First-principles data

[r²SCAN] Rh2Pd3Pt3 (space group No. 47): on-site magnetic moment m_Rh = 0.94 μ_B
[r²SCAN] orthorhombic europium(III) fluoride: on-site magnetic moment m_Eu = 5.91 μ_B
[r²SCAN] BaSrZn (space group No. 107): on-site magnetic moment m_Sr = 0.03 μ_B, on-site magnetic moment m_Zn = 0.04 μ_B
[r2SCAN+U] Cs2RbCeF6 (space group No. 14): on-site magnetic moment m_Ce = 0.93 μ_B
[r²SCAN] VFe14Ga (space group Cmmm): on-site magnetic moment m_V = -1.78 μ_B, on-site magnetic moment m_Ga = -0.09 μ_B
[r²SCAN] Sr2InTcO6 (space group No. 14): on-site magnetic moment m_Tc = 1.11 μ_B
[r2SCAN+U] Sr2MnNpO6 (space group No. 14): on-site magnetic moment m_Mn = 4.10 μ_B, on-site magnetic moment m_Np = 1.29 μ_B
[r2SCAN+rVV10] CsRbNpS3 (space group No. 15): on-site magnetic moment m_Np = 2.86 μ_B